Simulation summary

Formula & Symmetry & Theory & Shear modulus [GPa] & Young's modulus [GPa] & Poisson ratio & Density [g/cm³] & Hydrostatic bulk modulus [GPa] & Universal anisotropy index & measured \\
\hline
Hf2VIn & P4/mmm & r²SCAN & 52.2 & 136 & 0.30 & 10.9 & 116 & 1.4 & - \\
NdNiAl4 & Cmcm & r²SCAN & 65.4 & 159 & 0.22 & 4.85 & 93.9 & 0.21 & - \\
orthorhombic SrMgO2 & Pnma & r²SCAN & 46.6 & 113 & 0.22 & 4.33 & 59.0 & 2.5 & - \\
orthorhombic MnPd4Au & Cmmm & r²SCAN & 53.8 & 146 & 0.35 & 12.3 & 165 & 1.4 & - \\
La3Au3Bi4 & I-43d & r2SCAN+rVV10 & 38.6 & 98.8 & 0.28 & 11.1 & 74.5 & 0.03 & - \\
rhombohedral CoAuS2 & R-3m & r²SCAN & 48.6 & 128 & 0.32 & 7.89 & 109 & 2.0 & - \\
monoclinic C12H12N2S2 & P21 & r2SCAN+rVV10 & 4.6 & 12.3 & 0.33 & 1.44 & 10.9 & 1.6 & - \\
tetragonal Sc3Al2 & P42/mnm & r²SCAN & 53.9 & 131 & 0.22 & 2.96 & 76.7 & 0.21 & - \\
C4H6O2N2 & P21/c & r2SCAN+rVV10 & 10.4 & 27.1 & 0.30 & 1.72 & 20.3 & 3.5 & - \\
orthorhombic Mg6InSn5 & Immm & r²SCAN & 13.4 & 36.9 & 0.38 & 5.06 & 50.3 & 1.5 & - \\
monoclinic Cu2CdGeTe3S & Cm & r2SCAN+rVV10 & 23.6 & 62.6 & 0.32 & 5.85 & 59.3 & 0.85 & - \\
orthorhombic Sc3AlO6 & Cmc21 & r²SCAN & 75.8 & 199 & 0.31 & 3.94 & 174 & 1.3 & - \\
triclinic SrCaFe(PO4)2 & P-1 & r2SCAN+U & 38.0 & 98.8 & 0.30 & 3.76 & 80.5 & 0.45 & - \\
Bi14Mo5O36 & C2 & r²SCAN & 33.3 & 86.8 & 0.30 & 7.92 & 73.0 & 0.38 & - \\
rhombohedral Mn2FeTaO6 & R3 & r2SCAN+U & 75.8 & 200 & 0.32 & 6.59 & 180 & 0.15 & - \\
tetragonal In2BiSb & I-42d & r2SCAN+rVV10 & 19.5 & 50.5 & 0.30 & 6.42 & 41.9 & 0.67 & - \\
hexagonal La3ZnAlS7 & P63 & r²SCAN & 29.0 & 74.9 & 0.29 & 4.35 & 57.8 & 0.90 & - \\
LaY5As6 & C2/m & r2SCAN+rVV10 & 54.9 & 134 & 0.22 & 5.65 & 81.1 & 0.57 & - \\
monoclinic SrTe2O5 & P21/c & r²SCAN & 13.1 & 33.5 & 0.28 & 4.66 & 23.3 & 2.8 & - \\
tetragonal Nb2IrAu & P4/mmm & r²SCAN & 94.5 & 248 & 0.31 & 14.4 & 223 & 1.0 & - \\
monoclinic CsVO2(SeO3) & P21 & r²SCAN & 12.3 & 32.1 & 0.31 & 3.83 & 26.8 & 0.61 & - \\
tetragonal MgCuSn2As4 & I-4 & r2SCAN+rVV10 & 18.1 & 49.6 & 0.37 & 5.10 & 61.5 & 0.78 & - \\
hexagonal Y3Mg2Pt3 & P63/mcm & r²SCAN & 27.7 & 74.5 & 0.35 & 8.61 & 80.2 & 0.41 & - \\
Ca11InSb9 & Iba2 & r2SCAN+rVV10 & 26.5 & 65.4 & 0.24 & 4.43 & 41.0 & 0.11 & density 4.38 g/cm³ (orthorhombic, calculated from X-ray cell) \\
orthorhombic La2MgZnS5 & Cmc21 & r²SCAN & 40.1 & 102 & 0.28 & 4.53 & 76.1 & 0.13 & - \\
RbAuSe2 & P4/mbm & r2SCAN+rVV10 & 13.9 & 35.5 & 0.28 & 6.34 & 24.6 & 1.3 & - \\
hexagonal HfZr2B6 & P6/mmm & r²SCAN & 243 & 549 & 0.13 & 7.74 & 247 & 0.15 & - \\
orthorhombic Fe5Ni3 & Cmmm & r²SCAN & 76.7 & 202 & 0.31 & 8.26 & 179 & 2.7 & - \\
hexagonal Sc5Sb3N & P63/mcm & r²SCAN & 50.6 & 127 & 0.26 & 5.58 & 86.7 & 0.07 & - \\
triclinic Zn3Fe4Mo6O24 & P-1 & r2SCAN+U & 23.3 & 61.5 & 0.32 & 4.46 & 47.1 & 1.4 & - \\
orthorhombic Mg6In5Al & Immm & r²SCAN & 22.1 & 57.7 & 0.30 & 4.69 & 49.2 & 0.20 & - \\
orthorhombic Y4Ge3Si & Pmm2 & r²SCAN & 63.1 & 153 & 0.21 & 5.56 & 87.3 & 0.57 & - \\